DFT results

When TaNiPt [C2/m] (at 3 GPa) is calculated with DFT (r2SCAN), the longest center-to-vertex distance in the Ta coordination polyhedron is 2.813 Å and the volume strain εV is -1.209 %. We ran r2SCAN+rVV10 on NiTa2Cl12 [P-1] (-1.2% uniaxial strain along [100]) and found that its longest center-to-vertex distance in the Ta coordination polyhedron is 2.467 Å and its mean strain normal to the load axis is 0.286 %.